Computed values

At the LDA level, In$_{3}$GaAsBi$_{3}$ (space group R3m) shows an elastic stiffness constant C$_{44}$ of 17.59 GPa, a ν$_{H}$ of 0.320, a speed of sound (longitudinal, polycrystalline) of 3.123 km s⁻¹, an isotropic aggregate V$_{S}$ of 1.608 km s⁻¹ and a θ$_{D}$^el of 167.6 K. According to PET-MAD-S 1.6 (machine-learned potential), intermetallic Y$_{4}$Au$_{3}$Zn (space group P4/mmm) has an elastic stiffness constant C$_{44}$ of 31.91 GPa, a ν$_{H}$ of 0.321, a speed of sound (longitudinal, polycrystalline) of 3.599 km s⁻¹, an isotropic aggregate V$_{S}$ of 1.846 km s⁻¹ and a θ$_{D}$^el of 216.2 K.